DFT results

Compound & Symmetry & System & Functional & Remark & Result \\
\hline
wurtzite ZnO & P63mc & Re on Zn's site, charge +3, spin 1, about C3v symmetry & DD-PBE0 on HSE06 geometries & - & spin population summed over all O atoms 0.47 electrons; spin population summed over all Re atoms 1.47 electrons; spin population summed over all Zn atoms 0.07 electrons \\
third transition state in the aqueous oxidation of the Si-Si bond of SiF3-SiF3 (a cluster model of silicon) by peracetic acid & - & 3 further explicit waters, etchant at 1 mol/L, multistep oxidation; at this point: H transfer & B3LYP-D4/C-PCM & - & Si–Si(leaving group) distance 2.352 Å; imag. freq. (abs. value) 123 cm⁻¹ \\
an extra S atom in amorphous WN & - & in one cell, at the most stable site, with nearby atoms W 2.50, W 2.52, W 2.53, W 2.59, N 2.63, W 2.65, N 2.70, W 2.77, N 2.80 Å away & r²SCAN & a learned potential made the glass & partial charge on sulfur from Bader analysis -0.95 e; approximate partial molar volume of sulfur (per atom) 17.7 Å³; maximum atomic displacement in the host (occurring for W) 1.03 Å \\
h-boron nitride & - & Al–Al defect pair (AlB–AlB), at the measured lattice, charge +1, spin 1/2, about C2 symmetry, nucleus: N with 3 B at 1.43 to 1.47 Å, 2.42 Å from the atom with the most spin, mean of 2 alike & HSE & - & net p-electron spin within the atom's projector augmented-wave sphere 0.022 electrons \\
gas-phase reaction [Sr(NEt2)2]2 → 2 Sr(NEt2)2 & - & - & a collision-limit estimate on r2SCAN-D4//PBE0-D3(BJ) & not checked against measurements & log₁₀ of the upper-bound high-pressure-limit rate coefficient in s⁻¹ at 200 °C -2.4; log₁₀ of the upper-bound high-pressure-limit rate coefficient in s⁻¹ at 300 °C 1.8; log₁₀ of the upper-bound high-pressure-limit rate coefficient in s⁻¹ at 400 °C 4.6 \\
interstitial Ta in a-SiCN:H with 39 at.% H & - & ensemble mean over amorphous models, lowest-energy site in each & HSE06 on r2SCAN geometries & not checked against measurements; the glass is a bond-switching model & E(2+/+) - E$_{VBM}$ 0.77 eV; E(+/0) - E$_{VBM}$ 2.49 eV \\
ZnInGaO$_4$ (indium gallium zinc oxide) & R3m, No. 160 & Hf dopant on a Ga site (HfGa), ordered structure, +1 charge state & PBEsol (partly with r2SCAN force constants) + T-matrix & not checked against measurements; the defect's scattering is probably a little low; a charged defect's resonance can depend on the cell's size; the real, disordered material conducts heat much less well & ν$_{res}$, lowest resonant scattering frequency of phonons, sharp or broad, from phase shifts 2.9 THz \\
GaAlAs$_2$ (space group P-4m2) with 6.25% of the As atoms replaced by Te (1.4×10²¹ cm⁻³) & - & ordered alloy, neutral dopants in a periodic supercell, undoped r2SCAN lattice parameters, without SOC & LAK on r2SCAN geometries & the same calculation in HSE06 missed its lab check & calculated Δ(E$_C$ − E$_V$) on doping for the host-like band edges 0.019 eV \\
wurtzite aluminum nitride & - & Y–Zr defect pair (YAl–ZrAl), charge -1, spin 1, about Cs symmetry, nucleus: Al with 4 N at 1.88 to 1.90 Å, 5.41 Å from the atom with the most spin, mean of 2 alike & HSE & sensitive to the k-mesh; the isotropic part lacks core polarization & smallest-magnitude principal value of the ²⁷Al hyperfine tensor 3.16 MHz; ²⁷Al principal hyperfine constant A$_{ii}$ (middle in magnitude) 3.18 MHz; largest-magnitude principal value of the ²⁷Al hyperfine tensor 3.99 MHz \\
CHCHCHCHC on the (101) face of Al/Cu-terminated θ-CuAl$_2$ & - & - & RPBE//rev-vdW-DF2 & the same calculation in rev-vdW-DF2 missed its lab check & formation energy referenced to gas-phase CH$_4$ and H$_2$ 8.01 eV \\
NiAl (nickel monoaluminide) & Pm-3m, No. 221 & silver atoms randomly occupying aluminum lattice sites, defect-to-lattice-site ratio 11.8:100, corresponding to 24% of the aluminum positions & r2SCAN on PBEsol geometries & - & N(E$_F$) 0.48 states/(eV atom) \\
reaction Rh(MeCp)(chd)* → Rh(chd)* + (MeCp)* on Rh(111) precovered with 7.6 O per nm² & - & 1.57 nm² cell, chd: 1,3-cyclohexadiene & RPBE//rev-vdW-DF2 & the layer has a lower arrangement that the search missed; the search may have missed a lower arrangement of the layer; the clean surface's value is doubtful; it binds differently on the clean surface & coverage-induced shift of the transition-state energy from its clean-surface value, both relative to the gas phase 0.96 eV \\